First-principles data

Within HSE06, Al on La's site next to Y on La's site in hexagonal La2O3 in P-3m1 (charge -1, spin 1/2, about Cs symmetry, nucleus: La with 7 O at 2.36 to 2.72 Å, 6.96 Å from the atom with the most spin) (remark: the isotropic part lacks core polarization) is found to have an isotropic part of the ¹³⁹La hyperfine tensor of 12.3 MHz and a ¹³⁹La dipolar hyperfine term A_dip (A∥ = A_iso + 2A_dip) of -0.28 MHz.